Ge2Bi2Te, atomically thin sheet; MACE-MPA-0 (machine-learned potential); ΔEf: 0.3 eV atom⁻¹